| compound | space group | system | theory | result |
|---|---|---|---|---|
| monoclinic niobium ruthenium oxide (NbRu$_{3}$O$_{8}$) | C2/m | -1% (001) biaxial strain | SevenNet-l3i5 (machine-learned potential) | E(ε) − E(0) 1.230 meV/atom; mean biaxial stress (tension positive) -1.709 GPa |
| rhombohedral In$_{6}$GaAs$_{6}$Sb | R3m | (0001) plane strained biaxially by +3.6%, remaining dimensions unchanged | PET-OMat-S (machine-learned potential) | E(ε) − E(0) 24.64 meV/atom; mean biaxial stress (tension positive) 3.376 GPa |
| rhombohedral magnesium germanium nitride | R$\bar{3}$m | under uniaxial strain of +0.5% in the [1$\bar{1}$00] direction | WC | E(ε) − E(0) 0.306 meV/atom; σ (uniaxial, tension positive) 1.970 GPa |
| orthorhombic Sn$_{3}$Mg$_{2}$Se$_{2}$Te$_{3}$ | Immm | -1.5% (001) biaxial strain | PBEsol | E(ε) − E(0) 4.023 meV/atom; mean biaxial stress (tension positive) -1.595 GPa |